First-principles data

Q: What does r2SCAN+U+rVV10 give for RbMnICl6 (space group Cm)?
A: The conduction-band effective mass at 7° from the c axis is 0.59 m_0, the electron mass parallel to the b-axis is 3.1 m_0 and the CB effective mass me* at 7° from the a* direction is 4.6 m_0.

Task: estimate the HSE06 hybrid DFT result for monoclinic Ca1 Cl5 Co1 K1 (space group C2/c).
Answer: calculated VBM–CBM gap 4.8 eV